Simulation summary

Task: estimate the r2SCAN+rVV10 result for an isolated Pd adatom at the A step of stepped Ir(111) (square microfacet).
Answer: energy at the lower step edge relative to the terrace -1.002 eV